Q: What does optB88-vdW//rev-vdW-DF2 give for the reaction Me-amd* → CH3CNCH3* + CH3N* on Al/Cu-terminated η2-CuAl(001) (axes b < c < a) (Me-amd: N,N'-dimethylacetamidinate) (remark: the same calculation in rev-vdW-DF2 missed its lab check; a much lower path may exist)?
A: The energy barrier for the surface reaction from the adsorbed initial state is 1.21 eV.

Task: estimate the HSE result for Ga vacancy near the interface of coherently strained Al0.5Ga0.5N on GaN(0001) (1.0 Å into the GaN from interface 1 (Ga-face (0001) GaN against Al0.5Ga0.5N), site bonded to 4 N) (remark: one site in one model; the defect moves or rebonds away from this site; this method missed its lab check).
Answer: A_iso(14N) of the atom with the highest spin population, q = +2 68.9 MHz

Task: estimate the harmonic transition-state theory on r2SCAN+rVV10//rev-vdW-DF2 result for IrCl(CO)3* → IrCl(CO)2* + CO* on Ir(111) precovered with 15.5 Zn atoms/nm² (1.03 nm² of surface per periodic cell) (remark: the same calculation in rev-vdW-DF2 missed its lab check on clean surfaces' barriers; the barrier may be too high, as the path starts above the reactants' lowest state; the path may rise further; only an estimate, as no saddle converged; may be too fast, as any rise to the separated fragments isn't counted; further bonds break past the saddle).
Answer: log10 γ at 300 °C, γ = reaction probability per gas-surface collision -3.2

Task: estimate the LAK ΔSCF on r2SCAN geometries result for a Ti atom (bonded to 1 N at 2.08 Å, 1 O at 2.47 Å and 4 Al at 2.73 to 3.03 Å; bonded to the added N; in the electrode's outer plane) at N on C's site (2.1 Å into the electrode from the electrode's outer plane) in a stack of monoclinic HfO2(001) slab confined between the (001) faces of two Ti3AlC electrodes (remark: atoms' shifts narrowly missed their lab check; one small model of the interface; the stack's own moments are left out).
Answer: Ti 2p3/2 core-electron binding energy (CEBE) from the Fermi level, with one-line calibration to experiment 454.30 eV and Ti 2p XPS peak shift on the binding-energy scale, measured from the mean position inside the defect-free electrode 0.19 eV

Q: What does r2SCAN molecular dynamics give for the recoil ejection of HfCl from the surface of aminated monoclinic HfO2(001), with 3.8 bridging NH2 and 3.8 bridging OH per nm², then modified (NH2 replaced by Cl: 0.9 per nm²) (single trajectory, 17.14 eV kick to the whole HfCl group along the outward normal (5 Hf-O surface bonds, Hf 2.54 Å below the topmost atom), 1.06 nm² cell at 0 K, fragment taken as the kicked atoms with the ligands they carried, less any lost on the way) (remark: may be off, as the trajectory didn't conserve energy well)?
A: The M_frag (atomic spheres) at 13.3 fs is 0.00 Bohr magnetons, the M_frag (atomic spheres) at 26.8 fs is 0.00 Bohr magnetons, the M_frag (atomic spheres) at 43.3 fs is 0.00 Bohr magnetons, the M_frag (atomic spheres) at 58.3 fs is 0.00 Bohr magnetons, the M_frag (atomic spheres) at 77.8 fs is 0.00 Bohr magnetons and the M_frag (atomic spheres) at 97.3 fs is 0.00 Bohr magnetons.

Task: estimate the HSE06-D3(BJ)//r2SCAN+rVV10 result for the reaction N-Ti(NMe2)3* + N2H4 → N-Ti(NMe2)2(NHNH2)* + HNMe2 (co-reactant's ligand exchange; following N-H* + Ti(NMe2)4 → N-Ti(NMe2)3* + HNMe2; the grafted Ti is bonded to one NH of the surface) on β-Si3N4(0001) terminated with 6.0 NH2 and 6.0 NH groups per nm² (calculated in a cell of 1.50 square nanometers) (remark: not checked against measurements).
Answer: E(pre-reaction complex) − E(surface) − E(gas-phase reactant) -0.57 eV, energy of the separated products relative to the separated reactants -0.05 eV, E(separated products) − E(separated reactants) at the best site found -0.37 eV, reaction energy ΔEr before product desorption, referenced to the separated reactants 0.11 eV and gaseous product desorption energy -0.16 eV

Q: What does PBEsol ΔSCF on r2SCAN+rVV10 geometries give for a W atom (in Cl2W; bonded to 2 Cl, and to 4 Mo of the surface) of reacted WCl6 (split into Cl2W (on Mo) and 4 × Cl (on Mo)) on bare Mo(110) (coverage 0.89 per nm²) (remark: not checked against measurements; other products may be lower; less sure for a transition metal in a compound)?
A: The shift in W 4f7/2 core ionisation energy (binding energy plus adsorbate-free surface work function) relative to tungsten attached to 6 Cl in WCl6 gas is -6.71 eV.

Task: estimate the HSE06 ΔSCF on r2SCAN geometries result for the Si_Y-Al_Y complex in bixbyite O3Y2 (charge -1, on the Y site with 6 O at 2.28 Å and the Y site with 6 O at 2.25 to 2.33 Å, atom: Si with 3 O at 1.73 to 1.81 Å, part of the defect) (remark: such values missed their lab check; the frozen core may make Si's shifts 10 to 20% too large).
Answer: Si 2p binding energy minus that of silicon substituting for yttrium in charge state +1 -2.36 eV

Task: estimate the DFT-LDA result for cation-codoped polar orthorhombic Hf0.5Zr0.5O2 containing Al (6.25% of cation sites) and P (6.25% of cation sites) (fully relaxed (zero stress), one Hf14Zr14Al2P2O64 SQS realization, single ferroelectric domain, Voigt axes 1 ∥ long lattice vector and 3 ∥ P counted from fluorite) (remark: not checked against measurements; functionals disagree widely).
Answer: piezoelectric tensor component e33 -0.79 C m⁻²

Q: What does LAK on r2SCAN geometries give for an O atom (bonded to 3 Ga; 3.35 Å from the defect) at an O vacancy holding two H (charge +2; as one H on metal and a hydroxyl; the missing O was bonded to 1 Ga and 3 Zn; nearest metals Zn at 1.7 Å, Zn at 2.0 Å, Zn at 2.9 Å, Ga at 3.0 Å and Zn at 3.1 Å) in amorphous ternary oxide containing gallium and zinc in a mole ratio of 1 to 2 (remark: such values missed their lab check; a learned potential made the glass; includes a lasting rearrangement of the glass)?
A: The ¹⁷O C_Q is 5.52 MHz.

Q: What does RPBE on r2SCAN geometries give for vacancy-assisted Sb migration in Al3Ti (space group I4/mmm) (on the Al sublattice, in a pair with one Al vacancy) (remark: not checked against measurements)?
A: The solute–vacancy binding energy (positive = attractive) is 0.38 eV.

Task: estimate the harmonic transition-state theory on rev-vdW-DF2 result for the reaction MoBr4* + H* → MoBr3* + HBr* on Si-terminated Mo5Si3(110) (remark: this method missed its lab check on barriers; the path's real top is probably higher; only an estimate, as no saddle converged).
Answer: base-10 logarithm of the per-site forward rate constant in s⁻¹ at 200 °C and unit coverages -13.3, base-10 logarithm of the per-site forward rate constant in s⁻¹ at 300 °C and unit coverages -8.3, base-10 logarithm of the per-site forward rate constant in s⁻¹ at 400 °C and unit coverages -4.8 and log10 of the backward rate constant in site⁻¹ s⁻¹ at 300 °C and unit coverages -11.0

Q: What does PBE0-D3(BJ)/SMD//B3LYP-D4 give for the aqueous cleavage of the In-P bond of In(OH)2(H2O)-PH2 (a cluster model of InP) by OH⁻ (no further explicit waters, etchant at 1 mol/L, hydrolysis) (remark: this method missed its lab check; the metal has fewer neighbors than in many solids, so may react far more easily than its film; the metal may hold too few waters; with so few waters the barrier may be far off; ωB97M-V's barriers on metals are below measured ones)?
A: The Gibbs free energy barrier at 25 °C (largest rise from the reactants or any preceding minimum) is 104.2 kJ/mol and the log10 k (Eyring, per bond, k in s⁻¹, 25 °C, 1 M etchant) is -5.5.

Task: estimate the HSE result for the Ti_Al-S_N complex in wurtzite AlN (ground-state configuration in each charge state) (remark: the pair may not be bound; not checked against measurements).
Answer: change in defect formation energy at -1.5% volumetric strain under hydrostatic deformation, charge state +2, Fermi level at the VBM 291 meV, change in defect formation energy at +1.5% volumetric strain under hydrostatic deformation, charge state +2, Fermi level at the VBM -281 meV, change in defect formation energy at -2% biaxial strain in the (001) plane for charge state +2, with the Fermi level at the VBM 422 meV, change in defect formation energy at +2% biaxial strain in the (001) plane for charge state +2, with the Fermi level at the VBM -371 meV, change in defect formation energy at -1% strain under uniaxial stress along [100] for charge state +2, most favorable orientation, Fermi level at the VBM 61 meV and change in defect formation energy at +1% strain under uniaxial stress along [100] for charge state +2, most favorable orientation, Fermi level at the VBM -66 meV

Q: What does G0W0@ωB97X-D3(BJ)//ωB97X-D3(BJ) give for gaseous SiCl3(acac) (name: (acetylacetonato)trichlorosilane)?
A: The negative of the energy of occupied level 19 relative to vacuum, counted from the highest, degenerate levels grouped is 17.7 eV and the negative of the energy of occupied level 20 relative to vacuum, counted from the highest, degenerate levels grouped is 18.4 eV.

Q: What does CCSD(T)//ωB97X-D3(BJ) give for the gas-phase dissociative electron attachment e⁻ + Sb(SiMe3)Cl2 → SbCl2 + SiMe3⁻ (remark: not checked against measurements)?
A: The 0 K thermochemical limit for the reaction is 1.63 eV.

Q: What does r²SCAN give for an O atom (bonded to 3 In and 1 Zn; 3.34 Å from the defect) at an O vacancy (charge +2; the missing O was bonded to 2 In and 2 Zn; nearest metals Zn at 2.3 Å, In at 2.4 Å, In at 2.4 Å, Zn at 2.7 Å and In at 3.8 Å) in amorphous In-Zn oxide (In:Zn = 5:1) (remark: not checked against measurements; a learned potential made the glass; without the cell's charged background, about 0.2 eV higher per unit of positive charge; with the core hole its sign may differ)?
A: The initial-state O 1s core-level shift (CLS) from the mean O binding energy in the defect-free film is 0.10 eV and the initial-state ΔBE(O 1s) vs. the same atom without the defect is -0.06 eV.

Task: estimate the HSE result for an N vacancy near the interface of Al2SiO5 on GaN(0001) (1.5 Å into the GaN from interface 1, the Ga face, (0001), of GaN against Al2SiO5, at a site bonded to 4 Ga) (remark: one site in one model; the defect moves or rebonds away from this site).
Answer: total spin magnetization in charge state +2 1 Bohr magnetons, closest Ga–Ga distance across the vacancy at charge +2 3.21 Å and largest atomic Hirshfeld spin population, on Ga, charge state +2 0.47 Bohr magnetons

Q: What does PBEsol ΔSCF on r2SCAN+rVV10 geometries give for a surface Co atom (bonded to 9 Co, and to W of the adsorbate; 0.2 Å below the adsorbate-free surface's top heavy atom) beside intact adsorbed WF6 on clean Co(0001) surface (surface concentration Γ = 1.19 nm⁻²) (remark: its lab check passed, but had no case like this; partly dissociated, with a bond stretched by over 18%; its calibration, in a metal, may not carry over; about the mean of a spin-split line)?
A: The Co 2p3/2 core-level binding energy (CLBE, Fermi-level reference, aligned to one measured peak) is 778.39 eV.

Task: estimate the rev-vdW-DF2 result for the formation of adsorbed 1,5-cyclooctadiene and H* from cyclo[CH2CH2CH2CHCH2CH2CHCH]* on Pt(111) (cod: 1,5-cyclooctadiene) (remark: this method missed its lab check).
Answer: energy barrier for the surface reaction from the adsorbed initial state 0.87 eV

Q: What does DD-PBE0 give for hydrogen interstitial defect in amorphous In-Hf-Zn oxide of metal composition In:Hf:Zn = 3:1:2 (mean across sites) (remark: a learned potential made the glass; not checked against measurements)?
A: The +1/-1 charge-state transition level measured downward from the CBM (non-hydride configurations excluded at -1) is -0.28 eV.

Task: estimate the PBEsol on HSE06 geometries result for the v_Ga-Sn_Ga complex in β-Ga2O3 (charge 0, spin 1, on the Ga site with 4 O at a mean 1.84 Å and the Ga site with 4 O at a mean 1.84 Å, about C2h symmetry).
Answer: total spin population on the Ga atoms -0.03 electrons, total spin population on the O atoms 2.03 electrons and total spin population on the Sn atoms 0.00 electrons

Task: estimate the optB88-vdW//rev-vdW-DF2 result for the dissociation of adsorbed CH3CH2I into C2H5* and I* on Ru(0001) carrying 0.6 p-cymene per nm² (1.59 nm² cell, cymene: p-cymene) (remark: not checked against measurements).
Answer: ΔrE for separately adsorbed species -1.42 eV

Q: What does HSE06 ΔSCF on r2SCAN geometries give for a Cl_O center in monoclinic O2Zr (charge +3, on the O site with 3 Zr at 2.05 to 2.16 Å, atom: Zr with 6 O at 2.00 to 2.30 Å and 1 Cl at 2.50 Å, 2.4 Å from the defect) (remark: such values missed their lab check, which had only other elements; metastable, as the same atoms form a lower defect)?
A: The Zr 3d binding energy shift with respect to the pristine bulk is 0.79 eV.

Q: What does r2SCAN+rVV10 give for the reaction Al(tfac)3* → Al vacancy + Al(tfac)3(g) (tfac = trifluoroacetylacetonate) at a top Al atom (originally bonded to 6 F) on α-AlF3(01-12) at the hexacoordinated surface site (simulation cell with a 1.92 nm² cross-section parallel to the surface) (remark: not checked against measurements; a state may be metastable)?
A: The E_des of the etch product is 3.93 eV.

Task: estimate the r2SCAN+rVV10 result for the band of the O-H stretch of hydrogen-bonded OH bonded to Si (the higher in wavenumber of 2 such; one mode per cell) at the reacting site after the step Hf-O-H* + GaMe3 → Hf-O-GaMe2* + CH4 (earlier: HfCl4 binds at O-H and loses Cl as HCl, then H2O replaces the grafted group's Cl with OH, releasing HCl (three times)) on (101) surface of α-cristobalite SiO2 with 4.9 Q³ silanols/nm² (cell covering 1.6 square nanometres) (remark: such values missed their lab check in r2SCAN+rVV10; the product may have lower forms; rough for a hydrogen-bonded group).
Answer: anharmonicity-corrected wavenumber (Morse model) 3193 cm⁻¹

Q: What does optB86b-vdW on r2SCAN geometries give for vacancy-assisted Ga migration in N3Nb4 (space group I4/mmm) (on the Nb sublattice, in a pair with one Nb vacancy) (remark: not checked against measurements; activation energies built on it missed their lab check)?
A: The migration barrier within the (001) plane is 3.56 eV, the upper bound on the migration barrier for three-dimensional diffusion is 3.96 eV and the highest transition-state energy among the impurity hops, referenced to the ground-state impurity–vacancy complex is 1.59 eV.

Q: What does HSE give for an Y_Ge center in tetragonal GeO2 (charge +1, spin 1, about C2v symmetry, nucleus: O with 3 Ge at 1.88 to 1.92 Å, 2.59 Å from the atom with the most spin, mean of 4 alike)?
A: The isotropic hyperfine parameter a for ¹⁷O is -3.47 MHz, the anisotropic ¹⁷O hyperfine coupling constant b (A∥ = a + 2b) is -3.73 MHz, the oxygen-17 quadrupole coupling constant (QCC) is 7.71 MHz, the EFG asymmetry parameter η is 0.13, the Voronoi spin population of the atom is 0.039 electrons and the net s-electron spin within the atom's projector augmented-wave sphere is 0.001 electrons.

Q: What does r2SCAN+rVV10 give for PH3 adsorbed on hydroxylated MgO(111), with 13.1 bridging OH per nm² (non-dissociative adsorption, θ = 1.09 nm⁻²) (remark: not checked against measurements)?
A: The Ead (negative values indicate attraction to the surface) is -0.20 eV.

Q: What does ωB97M-V/SMD//B3LYP-D4 give for aqueous Si–F bond cleavage in Si(OH)F2-F by H2O with the assistance of HF (3 extra explicit H2O, [etchant] = 1 M, associative pathway) (remark: this method missed its lab check)?
A: The Gibbs energy change ΔG for forming the prereaction complex from the separated reactants at 25 °C is 21.6 kJ/mol and the G_rel of the 1st TS (forming Si–O bond, 25 °C, zero at separated reactants) is 30.9 kJ/mol.

Q: What does rev-vdW-DF2 give for cyclo[CH2CH2CH2CH2CH2] adsorbed on Al-terminated Ni2Al3(10-11) (remark: this method missed its lab check on binding energies)?
A: The ΔG_ads (harmonic approximation, 200 °C, 10 Pa) is 0.69 eV, the ΔG_ads (harmonic approximation, 300 °C, 10 Pa) is 0.92 eV and the ΔG_ads (harmonic approximation, 400 °C, 10 Pa) is 1.14 eV.

Task: estimate the r²SCAN result for a Ga atom (bonded to 4 O; 3.36 Å from the defect) at interstitial H (charge -1; as H on metal; nearest metals Ga at 1.6 Å, Ga at 1.9 Å, Zn at 3.1 Å, In at 3.1 Å and Ga at 3.4 Å) in amorphous oxide with a metal composition of In:Ga:Zn = 2:1:2 (remark: such values missed their lab check; a learned potential made the glass; usually not the lowest form at this charge; includes a lasting rearrangement of the glass).
Answer: gallium-71 quadrupolar coupling C_Q -19.1 MHz and EFG asymmetry parameter η 0.18